Calculated properties

Zr3O2, (10-11) slab, about 12 Å thick, with Ti for the outermost Zr by PBEsol -> mean distance to the nearest neighbour 2.161 Å, height between the outermost atoms 9.953 Å, distance from a replaced site to the nearest atom of the rest of the film 1.961 Å
Sr2Rh4Sn3Bi [P-4m2], neutral Sn-on-Rh antisite (site 2 of 3), 30-atom cell by r2SCAN -> mean outward shift of the defect site's first shell of neighbours 0.180 Å, largest shift of a host atom 0.184 Å
TaRuCoPt [Pmmm], Mn_Co defect, 1 in 8 by r2SCAN -> density of states within about 0.4 eV of the Fermi level 0.533 states/eV per atom, spin polarisation near the Fermi level -29.64 %, net spin moment of the cell 14.69 μB, largest spin moment on one atom 3.703 μB
strontium orthostannate [P4_2/ncm], Cd_Sn defect, 1 in 4 by r2SCAN (remark: doubtful: the moment doesn't fit the electron count, so bands are partly filled on this k-mesh) -> net spin moment of the cell 1.875 μB, largest spin moment on one atom 0.322 μB